Simulation summary

crystal & symmetry & system & functional & remark & hole conductivity effective mass (directional harmonic mean) [m_e] \\
\hline
tellurite (tellurium dioxide) & - & at 2 GPa & vdW-DF2 & - & 0.980 \\
monoclinic C$_9$H$_3$Cl$_2$NO$_2$S & C2/c & at 3 GPa & r2SCAN+D3(BJ) & doubtful & 3.716 \\